First-principles data

Au(100)/1L-PtSe2; r2SCAN+rVV10 with HSE06 band edges (remark: this method failed a lab check: a barrier's change between two contacts, against spectra); barrier height ΦBn: 0.890 eV; barrier height ΦBp: 0.851 eV
tetragonal PbTiO3(100) covered by CsCl-type TmTl(110); r2SCAN+rVV10 with HSE06 band edges (remark: this method failed a lab check: a barrier's change between two metals on one substrate; 4f levels left out); barrier height ΦBn: 0.134 eV; barrier height ΦBp: 2.72 eV
orthorhombic Sr3P4(100) covered by fcc Ag(100), lattice match 3; r2SCAN+rVV10 with HSE06 band edges (remark: this method failed a lab check: a barrier's change between two metals on one substrate); barrier height ΦBn: 0.253 eV; barrier height ΦBp: 1.25 eV
orthorhombic NdRhO3(100) covered by cubic ZrB12(100); r2SCAN+rVV10 with HSE06 band edges (remark: this method failed a lab check: a barrier's change between two metals on one substrate; 4f levels left out); barrier height ΦBn: 0.903 eV; barrier height ΦBp: 1.36 eV
P6/mmm YGa2(11-20) on Pnma BaCl2(001); r2SCAN+rVV10 with HSE06 band edges (remark: this method failed a lab check: a barrier's change between two metals on one substrate); barrier height ΦBn: 1.96 eV; barrier height ΦBp: 4.29 eV
tetragonal ZnF2(101) covered by orthorhombic PdSi(011); r2SCAN+rVV10 with HSE06 band edges (remark: this method failed a lab check: a barrier's change between two metals on one substrate); barrier height ΦBn: 0.715 eV; barrier height ΦBp: 5.44 eV
NiSi2(111)/1L-HfS2; r2SCAN+rVV10 with HSE06 band edges (remark: this method failed a lab check: a barrier's change between two contacts, against spectra); barrier height ΦBn: 0.337 eV; barrier height ΦBp: 1.72 eV
cubic C(100) covered by tetragonal Fe2B(001); r2SCAN+rVV10 with HSE06 band edges (remark: this method failed a lab check: a barrier's change between two metals on one substrate); barrier height ΦBn: 3.86 eV; barrier height ΦBp: 1.45 eV
orthorhombic K2PtS2(011) covered by orthorhombic Nb2C(100); r2SCAN+rVV10 with HSE06 band edges (remark: this method failed a lab check: a barrier's change between two metals on one substrate); barrier height ΦBn: 0.573 eV; barrier height ΦBp: 1.83 eV
trigonal CaCd2P2(10-11) covered by fcc Ag(111), lattice match 3; r2SCAN+rVV10 with HSE06 band edges (remark: this method failed a lab check: a barrier's change between two metals on one substrate); barrier height ΦBn: 0.771 eV; barrier height ΦBp: 0.847 eV
Ga contact to AlSb(110); r2SCAN with HSE06 band edges (remark: this method failed a lab check: a barrier's change between two contacts on one III–V crystal; this method failed a lab check: a barrier's change between two nitrides or other such compounds on Si or Ge); barrier height ΦBn: 1.09 eV; barrier height ΦBp: 0.484 eV
cubic CaO(100) covered by tetragonal WSi2(001); r2SCAN+rVV10 with HSE06 band edges (remark: this method failed a lab check: a barrier's change between two metals on one substrate); barrier height ΦBn: 1.94 eV; barrier height ΦBp: 3.37 eV
rhombohedral GeTe(11-20) covered by tetragonal W2B(101); r2SCAN+rVV10 with HSE06 band edges (remark: this method failed a lab check: a barrier's change between two metals on one substrate); barrier height ΦBn: 0.529 eV
Os(0001)/1L-MoSe2; r2SCAN+rVV10 with HSE06 band edges (remark: this method failed a lab check: a barrier's change between two contacts, against spectra); barrier height ΦBn: 0.840 eV; barrier height ΦBp: 0.965 eV
Mg on CdS(10-10); r2SCAN with HSE06 band edges (remark: this method failed a lab check: a barrier's change between two contacts on one III–V crystal; this method failed a lab check: a barrier's change between two nitrides or other such compounds on Si or Ge); barrier height ΦBn: -0.109 eV; barrier height ΦBp: 2.27 eV
monolayer GaTe on Co(10-10); r2SCAN+rVV10 with HSE06 band edges (remark: this method failed a lab check: a barrier's change between two contacts, against spectra); barrier height ΦBn: 0.632 eV; barrier height ΦBp: 1.49 eV